First-principles data

According to PBE, TiNbS₄ (space group No. 65) has an electronic density of states at the Fermi level N(EF) of 0.526 states/eV per atom.
According to PBEsol, SnPbGe₂ (space group No. 115) (-2% [001] uniaxial strain) (remark: doubtful: the k-mesh, or the interpolation on it, may be too coarse) has an electronic density of states at the Fermi level N(EF) of 0.109 states/eV per atom.
At the PBE level, ZrMoP (space group P-62m) (+0.8% biaxial strain in the (0001) plane) shows an electronic density of states at the Fermi level N(EF) of 0.429 states/eV per atom.
According to revPBE, Ti₃Hg (space group No. 221) has an electronic density of states at the Fermi level N(EF) of 1.256 states/eV per atom.